At the r²SCAN level, a neutral H interstitial in LaRhZn11 (space group P-1) (26-atom cell, from the pure elements) shows a formation enthalpy of 0.21 eV.

According to HSE, a neutral vanadium monovacancy (v_V) (8-fold site) in V3Pd2 (space group I4/mmm) (25-atom supercell, V-rich conditions) (remark: doubtful: it includes the strain energy of another functional's geometry) has a formation enthalpy of 2.86 eV.